Simulation summary

the reaction Ni(iPr-dad)2(g) + 25/2 O2(g) → Ni(s) + 12 CO2(g) + 4 HCN(g) + 13 H2(g) + H2O(g) (iPr-dad: 1,4-diisopropyl-1,4-diazabutadiene) was studied in r2SCAN+rVV10//rev-vdW-DF2 (remark: this method missed its lab check, putting depositions too far uphill), where its ΔE_rxn (electronic) equals -37.74 eV, its thermodynamic driving force as ΔG of reaction at 200 °C, each gas at 1 bar equals -50.68 eV, its thermodynamic driving force as ΔG of reaction at 300 °C, each gas at 1 bar equals -52.84 eV and its thermodynamic driving force as ΔG of reaction at 400 °C, each gas at 1 bar equals -55.04 eV.